Calculated properties

Q: What does hybrid DFT (HSE06) give for KBa23Co7O36(NO4) (C2) (remark: the magnetic order is undecided)?
A: The net magnetic moment μ is 0.1 μB/atom.

Q: What does r2SCAN+rVV10 give for K2Pb2Te3 (C2/c)?
A: The incompressibility is 23 GPa.

Q: What does DFT (r2SCAN) give for ScHf8TiN12 (#8)?
A: The net magnetic moment μ is 0.0 μB/atom.

Q: What does r2SCAN+rVV10 give for Rb2Cu2ZrTe4 (#21)?
A: The cell volume per atom is 31 A^3/atom.